{"formula": "Rh2Ni6Cr", "sg": "C2/m, no. 12", "xc": "DFT-r2SCAN", "ρλ along the worst axis [×10⁻¹⁶ Ω m²]": 8.59, "current spin polarization [%]": -8}
{"formula": "HfPt7", "sg": "I4/mmm", "xc": "DFT-r2SCAN", "ρλ along the worst axis [×10⁻¹⁶ Ω m²]": 21.9}